Calculated properties

Q: What does harmonic transition-state theory on RPBE//rev-vdW-DF2 give for the elementary step MoI2* + H* → MoI* + HI* on Mo(321) (remark: no saddle, and the path may rise further)?
A: The common logarithm of the rate constant of the forward reaction in s⁻¹ per site, at 200 °C and unit coverages is -12.6, the common logarithm of the rate constant of the forward reaction in s⁻¹ per site, at 300 °C and unit coverages is -8.0 and the common logarithm of the rate constant of the forward reaction in s⁻¹ per site, at 400 °C and unit coverages is -4.7.

Q: What does harmonic transition-state theory on r2SCAN+rVV10//rev-vdW-DF2 give for the elementary step *Rh(acac)2 → *Rh(acac) + *acac on the Rh(211) facet (acac: acetylacetonate) (remark: the same calculation in rev-vdW-DF2 missed its lab check on barriers; the slab's lower magnetic state isn't used)?
A: The log10 of the forward rate coefficient in s⁻¹ at 200 °C is 8.3, the log10 of the forward rate coefficient in s⁻¹ at 300 °C is 9.1, the log10 of the forward rate coefficient in s⁻¹ at 400 °C is 9.7 and the common logarithm of the rate constant of the back reaction in s⁻¹ per site, at 300 °C and unit coverages is 6.0.

Task: estimate the harmonic transition-state theory on rev-vdW-DF2 result for the reaction Ru(Me-amd)2(CO)2* + H* → Ru(Me-amd)(CO)2* + HMe-amd* on Ru(0001) precovered with 10.1 H per nm² (1.59 nm² cell, HMe-amd: N,N'-dimethylacetamidine, Me-amd: N,N'-dimethylacetamidinate) (remark: this method missed its lab check on clean surfaces' barriers; the search may have missed a lower arrangement of the layer; the barrier may be too low, as DFT didn't follow the whole path; DFT didn't follow the whole path; may be too fast, as any rise to the separated fragments isn't counted).
Answer: common logarithm of the rate constant of the forward reaction in s⁻¹ per site, at 200 °C and unit coverages 3.4, common logarithm of the rate constant of the forward reaction in s⁻¹ per site, at 300 °C and unit coverages 5.0 and common logarithm of the rate constant of the forward reaction in s⁻¹ per site, at 400 °C and unit coverages 6.2

Q: What does harmonic transition-state theory on optB88-vdW//rev-vdW-DF2 give for the H-transfer step from adsorbed CH3N(CH)CH2 to the Ir(111) surface, CH3N(CH)CH2* → CH3N(C)CH2* + H* (remark: the same calculation in rev-vdW-DF2 missed its lab check on barriers)?
A: The log10 of the forward rate coefficient in s⁻¹ at 200 °C is 5.8, the log10 of the forward rate coefficient in s⁻¹ at 300 °C is 7.2, the log10 of the forward rate coefficient in s⁻¹ at 400 °C is 8.2 and the common logarithm of the rate constant of the back reaction in s⁻¹ per site, at 300 °C and unit coverages is 6.8.